Within r²SCAN+D3(BJ), the rubidium strontium tin sulfide Rb2SrSnS4 (I-42m) (remark: doubtful) is found to have a hole mass (harmonic mean over directions) of 0.929 m_e.